* Be7GeN6 (C222), temperature: 300: Boltzmann equation in r2SCAN isotropic average of the lattice thermal conductivity at 300 K at the r2SCAN level 31.1 W/mK, lowest directional κ_L at 300 K (r2SCAN, phonon BTE) 27.14 W/mK, max-to-min anisotropy ratio of the phonon thermal conductivity at 300 K from r²SCAN BTE calculations 1.27, average relative linewidth ⟨Γ/ω⟩ at 300 K from the r2SCAN phonon Boltzmann equation 0.63 %, off-diagonal fraction κ_OD/κ_L at 300 K (BTE, r2SCAN) 1.45 %
* K3Si2Te8TlZn2 (P222), temperature: 300: Boltzmann equation in r2SCAN isotropic average of the lattice thermal conductivity at 300 K at the r2SCAN level 0.42 W/mK, lowest directional κ_L at 300 K (r2SCAN, phonon BTE) 0.22 W/mK, max-to-min anisotropy ratio of the phonon thermal conductivity at 300 K from r²SCAN BTE calculations 3.58, average relative linewidth ⟨Γ/ω⟩ at 300 K from the r2SCAN phonon Boltzmann equation 5.73 %, off-diagonal fraction κ_OD/κ_L at 300 K (BTE, r2SCAN) 28.64 %
* PtGa2O5 (C2/m), temperature: 300: Boltzmann equation in r2SCAN isotropic average of the lattice thermal conductivity at 300 K at the r2SCAN level 17.9 W/mK, lowest directional κ_L at 300 K (r2SCAN, phonon BTE) 6.61 W/mK, max-to-min anisotropy ratio of the phonon thermal conductivity at 300 K from r²SCAN BTE calculations 4.86, average relative linewidth ⟨Γ/ω⟩ at 300 K from the r2SCAN phonon Boltzmann equation 1.07 %, off-diagonal fraction κ_OD/κ_L at 300 K (BTE, r2SCAN) 1.53 %
* ordered Zr0.5Ti0.5Ru2Ge (P4/mmm), temperature: 300: Boltzmann equation in r2SCAN isotropic average of the lattice thermal conductivity at 300 K at the r2SCAN level 17.3 W/mK, lowest directional κ_L at 300 K (r2SCAN, phonon BTE) 16.87 W/mK, max-to-min anisotropy ratio of the phonon thermal conductivity at 300 K from r²SCAN BTE calculations 1.04, average relative linewidth ⟨Γ/ω⟩ at 300 K from the r2SCAN phonon Boltzmann equation 0.30 %, off-diagonal fraction κ_OD/κ_L at 300 K (BTE, r2SCAN) 1.00 %
* O3PtZn (R3c), temperature: 300: Boltzmann equation in r2SCAN isotropic average of the lattice thermal conductivity at 300 K at the r2SCAN level 18.3 W/mK, lowest directional κ_L at 300 K (r2SCAN, phonon BTE) 18.15 W/mK, max-to-min anisotropy ratio of the phonon thermal conductivity at 300 K from r²SCAN BTE calculations 1.03, average relative linewidth ⟨Γ/ω⟩ at 300 K from the r2SCAN phonon Boltzmann equation 1.23 %, off-diagonal fraction κ_OD/κ_L at 300 K (BTE, r2SCAN) 1.43 %
* Al2As4MgSi (I-42m), temperature: 300: Boltzmann equation in r2SCAN isotropic average of the lattice thermal conductivity at 300 K at the r2SCAN level 36.8 W/mK, lowest directional κ_L at 300 K (r2SCAN, phonon BTE) 36.62 W/mK, max-to-min anisotropy ratio of the phonon thermal conductivity at 300 K from r²SCAN BTE calculations 1.02, average relative linewidth ⟨Γ/ω⟩ at 300 K from the r2SCAN phonon Boltzmann equation 0.42 %, off-diagonal fraction κ_OD/κ_L at 300 K (BTE, r2SCAN) 0.21 %
* HfO4Sn (Cmmm), temperature: 300: Boltzmann equation in r2SCAN isotropic average of the lattice thermal conductivity at 300 K at the r2SCAN level 32.9 W/mK, lowest directional κ_L at 300 K (r2SCAN, phonon BTE) 24.83 W/mK, max-to-min anisotropy ratio of the phonon thermal conductivity at 300 K from r²SCAN BTE calculations 1.88, average relative linewidth ⟨Γ/ω⟩ at 300 K from the r2SCAN phonon Boltzmann equation 1.04 %, off-diagonal fraction κ_OD/κ_L at 300 K (BTE, r2SCAN) 1.03 %
* O6Sn2Zr (Pnnm), temperature: 300: Boltzmann equation in r2SCAN isotropic average of the lattice thermal conductivity at 300 K at the r2SCAN level 26.8 W/mK, lowest directional κ_L at 300 K (r2SCAN, phonon BTE) 19.47 W/mK, max-to-min anisotropy ratio of the phonon thermal conductivity at 300 K from r²SCAN BTE calculations 1.92, average relative linewidth ⟨Γ/ω⟩ at 300 K from the r2SCAN phonon Boltzmann equation 1.13 %, off-diagonal fraction κ_OD/κ_L at 300 K (BTE, r2SCAN) 3.41 %
* beta-B2O3 (Cmc21), temperature: 300: Boltzmann equation in r2SCAN isotropic average of the lattice thermal conductivity at 300 K at the r2SCAN level 109.8 W/mK, lowest directional κ_L at 300 K (r2SCAN, phonon BTE) 98.38 W/mK, max-to-min anisotropy ratio of the phonon thermal conductivity at 300 K from r²SCAN BTE calculations 1.20, average relative linewidth ⟨Γ/ω⟩ at 300 K from the r2SCAN phonon Boltzmann equation 0.35 %, off-diagonal fraction κ_OD/κ_L at 300 K (BTE, r2SCAN) 0.27 % [experiment: B2O3 (amorphous): thermal conductivity 0.58 W/(m K) (300 K)]
* CdSiSb2 (I-42d), temperature: 300: Boltzmann equation in r2SCAN isotropic average of the lattice thermal conductivity at 300 K at the r2SCAN level 6.2 W/mK, lowest directional κ_L at 300 K (r2SCAN, phonon BTE) 5.79 W/mK, max-to-min anisotropy ratio of the phonon thermal conductivity at 300 K from r²SCAN BTE calculations 1.10, average relative linewidth ⟨Γ/ω⟩ at 300 K from the r2SCAN phonon Boltzmann equation 0.93 %, off-diagonal fraction κ_OD/κ_L at 300 K (BTE, r2SCAN) 1.60 %
* As2B3P (I-4m2), temperature: 300: Boltzmann equation in r2SCAN isotropic average of the lattice thermal conductivity at 300 K at the r2SCAN level 361.2 W/mK, lowest directional κ_L at 300 K (r2SCAN, phonon BTE) 209.64 W/mK, max-to-min anisotropy ratio of the phonon thermal conductivity at 300 K from r²SCAN BTE calculations 2.08, average relative linewidth ⟨Γ/ω⟩ at 300 K from the r2SCAN phonon Boltzmann equation 0.09 %, off-diagonal fraction κ_OD/κ_L at 300 K (BTE, r2SCAN) 0.10 %
* GaNOZn (P3m1), temperature: 300: Boltzmann equation in r2SCAN isotropic average of the lattice thermal conductivity at 300 K at the r2SCAN level 70.1 W/mK, lowest directional κ_L at 300 K (r2SCAN, phonon BTE) 61.24 W/mK, max-to-min anisotropy ratio of the phonon thermal conductivity at 300 K from r²SCAN BTE calculations 1.22, average relative linewidth ⟨Γ/ω⟩ at 300 K from the r2SCAN phonon Boltzmann equation 0.70 %, off-diagonal fraction κ_OD/κ_L at 300 K (BTE, r2SCAN) 0.00 %
* GeSiO4 (Cmmm), temperature: 300: Boltzmann equation in r2SCAN isotropic average of the lattice thermal conductivity at 300 K at the r2SCAN level 52.3 W/mK, lowest directional κ_L at 300 K (r2SCAN, phonon BTE) 40.56 W/mK, max-to-min anisotropy ratio of the phonon thermal conductivity at 300 K from r²SCAN BTE calculations 1.68, average relative linewidth ⟨Γ/ω⟩ at 300 K from the r2SCAN phonon Boltzmann equation 0.69 %, off-diagonal fraction κ_OD/κ_L at 300 K (BTE, r2SCAN) 0.69 %
* BSb (P63mc), temperature: 300: Boltzmann equation in r2SCAN isotropic average of the lattice thermal conductivity at 300 K at the r2SCAN level 316.0 W/mK, lowest directional κ_L at 300 K (r2SCAN, phonon BTE) 286.08 W/mK, max-to-min anisotropy ratio of the phonon thermal conductivity at 300 K from r²SCAN BTE calculations 1.16, average relative linewidth ⟨Γ/ω⟩ at 300 K from the r2SCAN phonon Boltzmann equation 0.04 %, off-diagonal fraction κ_OD/κ_L at 300 K (BTE, r2SCAN) 0.01 %
* FOSc (P21/m), temperature: 300: Boltzmann equation in r2SCAN isotropic average of the lattice thermal conductivity at 300 K at the r2SCAN level 11.1 W/mK, lowest directional κ_L at 300 K (r2SCAN, phonon BTE) 10.15 W/mK, max-to-min anisotropy ratio of the phonon thermal conductivity at 300 K from r²SCAN BTE calculations 1.16, average relative linewidth ⟨Γ/ω⟩ at 300 K from the r2SCAN phonon Boltzmann equation 2.44 %, off-diagonal fraction κ_OD/κ_L at 300 K (BTE, r2SCAN) 3.53 %
* ThHfZr4Ge2O16 (P2), temperature: 300: Boltzmann equation in r2SCAN isotropic average of the lattice thermal conductivity at 300 K at the r2SCAN level 2.41 W/mK, lowest directional κ_L at 300 K (r2SCAN, phonon BTE) 1.76 W/mK, max-to-min anisotropy ratio of the phonon thermal conductivity at 300 K from r²SCAN BTE calculations 1.63, average relative linewidth ⟨Γ/ω⟩ at 300 K from the r2SCAN phonon Boltzmann equation 2.69 %, off-diagonal fraction κ_OD/κ_L at 300 K (BTE, r2SCAN) 24.97 %